{"compound": "C11H10O3", "space_group": "P2_1, no. 4", "system": "H monovacancy, site 2a at 0.08 0.06 0.48, in equilibrium with the phases into which the crystal would decompose", "method": "r2SCAN+rVV10 with HSE06 band edges", "remark": "further charges may be stable", "formation energy with Fermi level at valence band top (charge 0) [eV]": 1.79, "formation energy with Fermi level at valence band top (charge -1) [eV]": 4.78}